{"formula": "amorphous InGaZnO4", "case": "In atom (bonded to 5 O; to 6 O without the defect; 2.49 Å from the defect) at an O vacancy holding two H (charge 0; as two H on metals; the missing O was bonded to 1 In, 1 Ga and 1 Zn; nearest metals Ga at 1.9 Å, Zn at 2.3 Å, In at 2.5 Å, Ga at 2.8 Å and Ga at 3.1 Å)", "xc": "LAK on r²SCAN geometries", "remark": "such values missed their lab check, which had only other elements; a learned potential made the glass; includes a lasting rearrangement of the glass", "nuclear quadrupole interaction constant C_Q(¹¹⁵In) [MHz]": 252}